RPBE predicts that C11b AlCr2 in I4/mmm (ε_[110] = +2%, uniaxial) has a volume of 13 Å³ per atom.
PBEsol gives zinc-blende GeC (biaxial ε∥ = -1.5%, (110) plane) a static dielectric constant of 11.
PBEsol predicts that tetragonal Zn2MnLa in P4/mmm has a lattice constant a of 3.208 Å, a lattice constant c of 7.143 Å, a density of 7.334 g/cm³ and a mean distance to the nearest neighbour of 2.765 Å.
PBE gives orthorhombic VHfSi4 in Amm2 a formation energy of -0.4 eV per atom.
r2SCAN predicts that Ni3Si in Pm-3m (remark: doubtful) has a density of states within about 0.2 eV of the Fermi level of 0.463 states/eV per atom.
PET-OMat-S+D3(BJ) (machine-learned potential) gives monoclinic InSc4N5 in C2/m (ε_[001] = -1.6%, uniaxial) a volume of 11 Å³ per atom.
PBE+D3 gives rhombohedral LaAgO2 in R-3m a volume of 16 Å³ per atom.
PBEsol predicts that tetragonal SnSi2CGe2 in I-4m2 has a formation energy of 0.4 eV per atom.